DFT results

Compound, Symmetry, Case, Functional, Remark, Result
trigonal MgZn5Te6, "P3m1, trigonal", +1.6% biaxial strain in the (10-10) plane, r2SCAN meta-GGA, -, lattice constant c 21.82 Å; density 5.152 g/cm³; mean distance to the nearest neighbour 2.673 Å; shortest distance from Zn to its first shell of neighbours 2.663 Å; longest distance from Zn to its first shell of neighbours 2.686 Å; strain normal to the (10-10) plane -1.184 %
tetragonal MnFe2Co3, "P4/mmm, tetragonal", +1.2% biaxial strain in the (110) plane, MACE-MPA-0 (machine-learned potential), without LO-TO splitting, top optical phonon 254 cm⁻¹
tetragonal ordered TiPtNiIn0.5Al0.5, "P-4m2, tetragonal", -, r2SCAN meta-GGA, -, volume 15 Å³ per atom
tetragonal Cu2ZnCl4, "P-42m, tetragonal", -, DFT-LDA, without LO-TO splitting, top optical phonon 298 cm⁻¹
cubic TiOs2Sn, "Fm-3m, cubic", -, SevenNet-l3i5 (machine-learned potential), -, bulk modulus 251 GPa
PdSn, P63/mmc, -, r2SCAN meta-GGA, -, "resistivity times mean free path, ρλ (in the basal plane) 8.292 10⁻¹⁶ Ω m²; resistivity times mean free path, ρλ (along c) 13.46 10⁻¹⁶ Ω m²"
MoPt2-type VPt2, -, -, PET-OMat-S (machine-learned potential), without LO-TO splitting, top optical phonon 220 cm⁻¹
Sc3S4, C2/m, -, BEEF-vdW, doubtful: it includes the strain energy of another functional's geometry, energy of formation -2.0 eV per atom
Ru3Zn, P4/mmm, -, r2SCAN meta-GGA, without LO-TO splitting, top optical phonon 236 cm⁻¹
trigonal In5AlP4Sb2, "P3m1, trigonal", -0.75% uniaxial strain along [1-100], r2SCAN meta-GGA, without LO-TO splitting, top optical phonon 428 cm⁻¹
rhombohedral CaCuF6, "R-3, rhombohedral", -, DFT (PBEsol), -, lowest optical phonon at the zone centre (negative if imaginary) 105.0 cm⁻¹
triclinic ordered CdS0.25Te0.375Se0.375, "P1, triclinic", -, HSE06 hybrid DFT, -, mean distance from Te to its 4 nearest neighbours 2.826 Å